Computed values

Q: What does HSE06 give for a Si-on-S substitution (Si_S) in zincblende zinc sulfide (#216)?
A: The nearest-neighbour Si–S distance, charge state +4 is 2.26 Å, the off-center displacement of Si (charge state +4) is 2.01 Å, the nearest-neighbour Si–S distance, charge state +2 is 2.28 Å, the off-center displacement of Si (charge state +2) is 1.47 Å, the nearest-neighbour Si–Zn distance, charge state +1 is 2.54 Å and the off-center displacement of Si (charge state +1) is 0.01 Å.